orthorhombic NbZr₂Ge₂ in Cmmm, orthorhombic by r²SCAN → density ρ 7.47 g/cm3, E_hull (compound itself excluded from the hull) 35 meV per atom, cohesive energy of the solid 5.93 eV/atom, DOS at the Fermi level 0.36 per eV per atom
rhombohedral ZnHgO₂(01-12) slab in R-3m, rhombohedral by r²SCAN → ionization potential (IP) 5.34 eV
Y2Zn2S5 in P-4m2 by r²SCAN → formation energy from the elements -1.75 eV/atom
monoclinic MoV₆Se₁₄ in Cm, monoclinic by r2SCAN+D4 → average volume per atom 20.6 Å³ per atom
Cr2O5 in Pnma by r2SCAN+U → net spin moment 0.00 μB per atom
triclinic SrCaCoP₂O₈ in P-1, triclinic by r2SCAN+U → largest atomic magnetic moment 2.58 Bohr magnetons, net magnetization 0.00 T, ferromagnetic stabilization energy relative to the lowest competing magnetic order -2 meV per magnetic atom
cubic Cs₃SbSe₃(100) slab in P2₁3, cubic by r2SCAN+rVV10 → specific surface energy 0.23 J/m²
tetragonal MoRb₂CsO₅ in I4/mcm, tetragonal by r2SCAN+U → formation energy from the elements -1.91 eV/atom
Ti2GeN in P63/mmc by r²SCAN → shear modulus 93 GPa, Young's modulus (Y) 239 GPa
orthorhombic Ta₂TiLiN₄ in Pnnm, orthorhombic, ISPIN = 1 by r²SCAN → formation energy from the elements -1.47 eV/atom
monoclinic Bi₂K in C2/m, monoclinic by r2SCAN+rVV10 → net spin moment 0.00 μB per atom
monoclinic tantalum(V) oxide in C2/m, monoclinic by GGA-PBEsol → shear modulus 36 GPa, Young's modulus (Y) 91 GPa [experimental value: Ta2O5 (phase not stated): shear modulus = 58 GPa (effective C44 of textured sputtered film, surface acoustic waves), Young's modulus = 140 GPa (deposited film)]
trigonal GeNb₃N₄ in P-3m1, trigonal by r²SCAN → net spin moment 0.00 μB per atom
cubic zinc aluminum sulfide in Fd-3m, cubic by HSEsol → formation energy from the elements -1.21 eV/atom
monoclinic Zn₂HgSe₃ in Cc, monoclinic by r2SCAN+rVV10 → density ρ 6.44 g/cm3, E_hull (compound itself excluded from the hull) 15 meV per atom, cohesive energy of the solid 2.64 eV/atom
triclinic InLi₆N₃ in P-1, triclinic by r²SCAN → E_hull (compound itself excluded from the hull) 29 meV per atom